Computed values

When the (101) surface of MgCrCo2P2 (P21/m) is calculated with DFT (r2SCAN), the E$_{vac}$ − E$_{F}$ is 3.79 eV.

When the Si10 Ta2 W3(1 0 3) surface (#139) is calculated with r2SCAN+rVV10, the E$_{vac}$ − E$_{F}$ is 5.01 eV.

When the (110) surface of Sc3AlB (Pm-3m) is calculated with DFT (r2SCAN), the E$_{vac}$ − E$_{F}$ is 2.86 eV.

We ran DFT (r2SCAN) on the Ag3 Au2 K1(21-30) surface (#191) and found that its E$_{vac}$ − E$_{F}$ is 3.38 eV.

We ran DFT (r2SCAN) on the Al1 Ge3 Ru4(1 1 0) surface (#123) and found that its E$_{vac}$ − E$_{F}$ is 4.78 eV.

We ran r2SCAN+D4 on the As1 Br2 Hf4 N4(0001) surface (#166) and found that its E$_{vac}$ − E$_{F}$ is 5.63 eV.

We ran DFT (r2SCAN) on the Pt1 Sc1 Zn1(0 0 1) surface (#63) and found that its E$_{vac}$ − E$_{F}$ is 3.97 eV.

When the B4 Er1 W1(10-12) surface (#191) is calculated with DFT (r2SCAN), the E$_{vac}$ − E$_{F}$ is 3.90 eV.